Calculated properties

| compound | case | method | remark | BDE at 0 K [eV] |
|---|---|---|---|---|
| gas-phase dissociation SiH3(tBu) → SiH3 + tBu | - | PBE0-D3(BJ)//ωB97X-D3(BJ) | not checked against measurements | 3.12 |
| the gas-phase dissociation GaH(NH2)2 → GaH(NH2) + NH2 | - | ωB97M-V//ωB97X-D3(BJ) | not checked against measurements | 3.87 |
| Zr(NH2)3(g) dissociating to Zr(NH2)2(g) and NH2(g) | - | B2GP-PLYP-D3(BJ)//ωB97X-D3(BJ) | not checked against measurements; a ground state's spin is unsure | 4.56 |
| splitting of a free MoCl2 molecule into neutral MoCl and Cl fragments | - | CCSD(T)//ωB97X-D3(BJ) | not checked against measurements | 3.92 |
| splitting of a free Co(O)H2 molecule into neutral CoH2 and O fragments | - | PBE0-D3(BJ)//ωB97X-D3(BJ) | not checked against measurements; the double hybrid and the other functionals disagree; a species has a lower, rearranged form; the neutral has a lower form | 2.75 |
| gas-phase dissociation 4-ClC6H4NH2 → C6H4Cl (SMILES Clc1cc[c]cc1) + NH2 | parent molecule: 4-chloroaniline | PBE0-D3(BJ)//ωB97X-D3(BJ) | not checked against measurements | 4.43 |
| gas-phase dissociation Ir(dmae)2 → Ir(dmae) + dmae | dmae: 2-dimethylaminoethoxo | PBE0-D3(BJ)//ωB97X-D3(BJ) | not checked against measurements | 5.59 |
| gas-phase dissociation HfCl4(OMe2) → HfCl3(OMe2) + Cl | - | B2GP-PLYP-D3(BJ)//ωB97X-D3(BJ) | not checked against measurements | 5.18 |
| splitting of a free MoSF2 molecule into neutral MoF2 and S fragments | - | r2SCAN-D4//ωB97X-D3(BJ) | not checked against measurements | 4.85 |
| reaction NiF(g) → Ni(g) + F(g) | - | CCSD(T)//ωB97X-D3(BJ) | not checked against measurements | 4.48 |
| the gas-phase dissociation Co(EtCp)H → Co(EtCp) + H | - | ωB97M-V//ωB97X-D3(BJ) | not checked against measurements | 3.02 |
| gas-phase dissociation Ir(acac)(chd) → Ir(chd) + acac | acac: acetylacetonato, chd: 1,3-cyclohexadiene | PBE0-D3(BJ)//ωB97X-D3(BJ) | not checked against measurements | 5.15 |
| splitting of a free CuCl(CO) molecule into neutral Cu(CO) and Cl fragments | - | ωB97M-V//ωB97X-D3(BJ) | not checked against measurements | 5.07 |
| gas-phase dissociation MoOCl(NMe2) → MoOCl + NMe2 | - | B2GP-PLYP-D3(BJ)//ωB97X-D3(BJ) | not checked against measurements; a ground state's spin is unsure | 3.48 |
| unimolecular gas-phase decomposition of Zr(OH) to Zr + OH | - | PBE0-D3(BJ)//ωB97X-D3(BJ) | not checked against measurements; an atom's spin-orbit lowering may be too small | 5.15 |
| gas-phase dissociation Ti(SiMe3)Cl3 → TiCl3 + SiMe3 | - | PBE0-D3(BJ)//ωB97X-D3(BJ) | not checked against measurements | 1.83 |
| gas-phase dissociation WOCl4(NCMe) → WOCl4 + MeCN | NCMe: acetonitrile | B2GP-PLYP-D3(BJ)//ωB97X-D3(BJ) | not checked against measurements | 0.79 |
| the gas-phase dissociation V(O)H2 → V(O)H + H | - | PBE0-D3(BJ)//ωB97X-D3(BJ) | not checked against measurements | 2.28 |
| splitting of a free SeHBr molecule into neutral SeH and Br fragments | - | ωB97M-V//ωB97X-D3(BJ) | not checked against measurements | 1.99 |
| splitting of a free RhClBr molecule into neutral RhCl and Br fragments | - | PBE0-D3(BJ)//ωB97X-D3(BJ) | not checked against measurements | 2.73 |
| splitting of a free ZnHCl molecule into neutral ZnH and Cl fragments | - | CCSD(T)//ωB97X-D3(BJ) | not checked against measurements | 4.70 |
| gas-phase dissociation TiCl3(NHMe) → TiCl2(NHMe) + Cl | - | ωB97M-V//ωB97X-D3(BJ) | not checked against measurements | 3.90 |
| the gas-phase dissociation CHI2 → CI2 + H | - | CCSD(T)//ωB97X-D3(BJ) | not checked against measurements | 3.80 |
| gas-phase dissociation WMe → W + CH3 | - | CCSD(T)//ωB97X-D3(BJ) | not checked against measurements; a ground state's spin is unsure | 2.59 |